- tetragonal (P42/nmc) HfO2 with K on 6.25% of the cation sites and compensating vacancies on 4.69% of the O sites, stress-free, one quasi-random Hf30K2O61 cell: r²SCAN+rVV10 (remark: the tetragonal cell is distorted, and is tetragonal only on average) average volume per cation 33.39 Å³
- sphalerite-structure GaN:(Be,Zr) with 25 at.% Be and 25 at.% Zr relative to all cations, no applied stress, one SQS realization with cell contents Ga24Be12Zr12N48: r²SCAN+rVV10 average volume per cation 22.71 Å³
- anion-doped polar o-Hf0.5Zr0.5O2 with 3.12% of the anion sites occupied by N and 1.56% of the O sites vacant as charge compensation, (111)-oriented film at 0% biaxial strain, single Hf16Zr16O61N2 special quasirandom structure: r²SCAN+rVV10 average volume per cation 33.66 Å³, mean polar shift of the anions from ideal fluorite positions 0.273 Å, mean of the two in-plane normal stresses (positive in tension) 0.5 GPa
- wurtzite ZnO with Ce on 4.17% of the cation sites and compensating vacancies on 4.17% of the cation sites, stress-free, one quasi-random Zn44Ce2O48 cell, uniform polarization reversal through the layered hexagonal structure: r²SCAN+rVV10 (remark: includes an atom's hop to another site) volume per cation at the transition state 22.60 Å³, c/a ratio at the transition state 1.299, calculated energy gap (at the transition state) 1.37 eV
- antipolar orthorhombic (Pbca) HfO2 with S on 3.12% of the anion sites, fully relaxed Hf32O62S2 supercell: r²SCAN+rVV10 average volume per cation 33.48 Å³
- antipolar orthorhombic (Pbca) Hf0.5Zr0.5O2 with S on 6.25% of the anion sites, no applied stress, one SQS realization with cell contents Hf16Zr16O60S4: r²SCAN+rVV10 average volume per cation 34.46 Å³
- wurtzite GaN with 2.08% Li and 4.17% Hf on the cation sublattice, σ = 0, Ga45Hf2LiN48 SQS (one configuration), lowest path found for P reversal of 48 f.u., no constraint on the path: r²SCAN+rVV10 volume per cation at the transition state 23.46 Å³, c/a ratio at the transition state 1.639, calculated energy gap (at the transition state) 1.93 eV
- Li/Nb co-doped rocksalt GaN with 4.17% Li and 4.17% Nb on the cation sites, no applied stress, one SQS realization with cell contents Ga44Li2Nb2N48: r²SCAN+rVV10 average volume per cation 18.88 Å³
- wurtzite Al0.75Sc0.25N with 8.33% Mg and 8.33% Zr on the cation sublattice, zero stress, one Al28Sc12Zr4Mg4N48 SQS supercell, coherent switching path through the planar layered-hexagonal structure: r²SCAN+rVV10 volume per cation at the transition state 22.60 Å³, c/a ratio at the transition state 1.289, calculated energy gap (at the transition state) 1.82 eV
- Hf0.5Zr0.5O2:Lu (Pca2₁, 6.25% cation-site substitution, 1.56% of O sites vacant for charge balance), film orientation (111), biaxial strain -2%, one Hf15Zr15Lu2O63 SQS, switching path: uniform, polar ↔ spacer layer swap: r²SCAN+rVV10 volume per cation at the transition state 33.23 Å³, calculated energy gap (at the transition state) 4.10 eV
- Pca2₁ ZrO2 with Ba on 3.12% and W on 3.12% of the cation sites, unstressed, one Zr30BaWO64 SQS, uniform polarization inversion, SA-type oxygen displacement across the cation planes, Pbcm structure on the path: r²SCAN+rVV10 volume per cation at the transition state 33.64 Å³, calculated energy gap (at the transition state) 2.65 eV
- planar-constrained hexagonal h-GaN with 16.7% of the cations replaced by Cr, no applied stress, one SQS realization with cell contents Ga40Cr8N48: r²SCAN+rVV10 average volume per cation 21.92 Å³, lattice parameter ratio c/a 1.352, N↑ − N↓ spin moment per cell, starting from parallel spins 24 Bohr magnetons
- Si-doped polar orthorhombic Hf0.75Zr0.25O2 (Pca2₁) with Si on 6.25% of cation sites, unstressed, a single quasi-random Hf23Zr7Si2O64 supercell, uniform P reversal in which polar and spacer layers trade places: r²SCAN+rVV10 volume per cation at the transition state 34.62 Å³, calculated energy gap (at the transition state) 5.01 eV
- sphalerite-type ZnO with 4.17% Na occupancy of the cation sites and a compensating vacancy fraction of 2.08% on the O sites, no applied stress, one SQS realization with cell contents Zn46Na2O47: r²SCAN+rVV10 average volume per cation 23.71 Å³
- wurtzite ZnS with Mg on 16.7% of the cation sites, stress-free, one quasi-random Zn40Mg8S48 cell, lowest unconstrained path found for polarization reversal in 48 formula units: r²SCAN+rVV10 volume per cation at the transition state 40.63 Å³, c/a ratio at the transition state 1.636, calculated energy gap (at the transition state) 2.86 eV
- wurtzite ZnO alloyed with Cd at 8.33% of the cation sites, (0001)-oriented film at +1% biaxial strain, single Zn44Cd4O48 special quasirandom structure: r²SCAN+rVV10 average volume per cation 24.24 Å³, lattice parameter ratio c/a 1.573, average internal structural parameter u 0.3863, mean of the two in-plane normal stresses (positive in tension) 2.0 GPa